crystal & system & functional & remark & ²⁹Si principal hyperfine coupling constant (smallest in magnitude) [MHz] & intermediate-magnitude principal value of the ²⁹Si hyperfine tensor [MHz] & largest-magnitude principal component of A(²⁹Si) [MHz] \\
\hline
Si & complex formed by a substitutional antimony dopant and a substitutional zinc dopant, charge 0, spin 1/2, about Cs symmetry, nucleus: Si with 4 Si at 2.35 to 2.36 Å, 3.79 Å from the atom with the most spin, mean of 2 alike, the lower in isotropic coupling's size of 2 such & DFT-HSE06 & probably depends on the cell's size; the isotropic part lacks core polarization & -2.40 & -2.48 & -9.77 \\